formula, system, functional, remark, quadrupole coupling C_Q of ¹⁷O [MHz]
a-InGaZnO₄ model prepared by cooling at 3 K/ps, "O atom (bonded to 1 In, 1 Ga and 1 Zn at 1.83 to 2.10 Å) (the higher in coupling of 2 such), non-defective cell, melt-quench realization 1", r²SCAN with semicore states, such values missed their lab check; a learned potential made the glass, 4.91